First-principles data

rev-vdW-DF2 gives the reaction CH2C(O)CHCHCHCH* + O* → CH2C(O)CHCHCHC* + OH* on the Pt(111) surface (remark: not checked against measurements) a reaction energy (each species adsorbed separately) of 0.16 eV.
r2SCAN+rVV10//rev-vdW-DF2 gives AlH(CH3)2* → Al(CH3)2* + H* on the Al-terminated RuAl(100) surface with 11.2 CO/nm² preadsorbed (slab area 1.07 × 10⁻¹⁴ cm² per cell) (remark: this method puts whole depositions too far uphill; an adsorbed state may be short-lived; the layer rearranges into a higher form than its reference, and a lower one may exist) a reaction energy (each species adsorbed separately) of -0.01 eV.
rev-vdW-DF2//r2SCAN+rVV10 gives the etch step (*N)2(*NH)SiCl + HF(g) + NH3(g) → (*N)2SiClF + *NH2 + NH3(g) (HF breaking the Si-N back bond (to *NH), with NH3 as the proton's relay) on β-Si3N4(0001) surface with 6.0 Cl atoms and 6.0 NH groups per nm² (simulation box with 1.50 nm² in-plane area) (remark: not checked against measurements; other bonds change too; the path runs on past a lower adduct) a reaction energy (from the separated reactants to the separated products) of 1.25 eV, a reaction energy (from the separated reactants to the adsorbed products, before desorption) of 1.05 eV and a desorption energy of the gaseous product of 0.20 eV.
rev-vdW-DF2 gives the reaction H2O* → OH* + H* on Ru(0001) precovered with 6.9 CH3 per nm² (1.02 nm² cell) (remark: not checked against measurements) a reaction energy (each species adsorbed separately) of -0.21 eV.
rev-vdW-DF2 predicts that the reaction C2H5* + O* → C2H4* + OH* on the Rh(100) surface (remark: not checked against measurements) has a reaction energy (each species adsorbed separately) of -0.46 eV.
RPBE//r2SCAN+rVV10 gives the etch step *OH + *OH → *O + H2O(g) (H2O forming from OH and a neighbouring OH; once the site has reacted with 2 HBr) on bare (110)-oriented rutile SnO2 surface (simulation box with 1.29 nm² in-plane area) (remark: not checked against measurements; sensitive to the slab's thickness; the initial surface may have a lower form) a reaction energy (to the separated products) of 1.60 eV and a reaction energy (to the adsorbed products, before desorption) of 1.37 eV.
r2SCAN+rVV10//rev-vdW-DF2 gives the surface reaction CH2C(C)CH* → CH2CC* + CH* on η2 CuAl(001) (Al/Cu termination, b < c < a setting) (remark: not checked against measurements) a reaction energy (each species adsorbed separately) of -0.28 eV.
rev-vdW-DF2 gives the Zr(CH3)I3* + H* → ZrI3* + CH4* step on Al-terminated ZrAl3(110) with the D0₂₃ structure (remark: this method puts whole depositions too far uphill) a reaction energy (each species adsorbed separately) of 0.19 eV.
r2SCAN+rVV10 gives the reaction H* + H* → H2(g) (recombinative desorption) at two bonded surface atoms (Ga-H and N-H) on otherwise clean GaN(10-10), with one Si atom in the nearest like top site that isn't bonded to the site (1.32 nm² cell) (remark: not checked against measurements) a reaction energy (to the separated products) of 1.94 eV, a reaction energy (to the adsorbed products, before desorption) of 1.76 eV and a desorption energy of the gaseous product of 0.18 eV.
r2SCAN+rVV10//rev-vdW-DF2 gives the reaction MoCp2* + H* → Mo(Cp)* + CpH* on Si-terminated hexagonal MoSi2(10-11) (remark: this method puts whole depositions too far uphill; the surface itself rearranges) a reaction energy (each species adsorbed separately) of -0.12 eV.
rev-vdW-DF2//r2SCAN+rVV10 gives the reaction O-GaEt2* + OH → O-GaEt(OH)* + Et (ligand's substitution by a radical; following O-H* + GaEt3 → O-GaEt2* + C2H6; the grafted Ga is bonded to one O and one OH of the surface) on α-cristobalite SiO2(101) with 4.9 single silanols per nm² (1.63 nm² cell) (remark: not checked against measurements) a reaction energy (from the separated reactants to the separated products) of -1.71 eV, a reaction energy (from the separated reactants to the separated products, at the best site found) of -1.94 eV, a reaction energy (from the separated reactants to the adsorbed products, before desorption) of -2.02 eV and a desorption energy of the gaseous product of 0.30 eV.
PBE0-D3(BJ) on r2SCAN+rVV10 geometries gives the reaction Si-CH3 + HBr → Si-Br + CH4 of one molecule with one Si-CH3 bond in porous OSG (SiCOH) with CH3/Si = 2/3 (Si27C18O45H54 cell) (a single 1.84 Å bond, picked for its low TS energy, between the attacked Si (bound to 3 O, 1 C) and the leaving C (bound to 3 H, 1 Si, angles to the bond 111°, 111°, 111°)) (remark: the same calculation in r2SCAN+rVV10 missed its lab check on reaction energies; the glass is a bond-switching model) a reaction energy (from the free gas and the empty glass, with the by-product removed to the gas, negative if favourable) of -1.01 eV.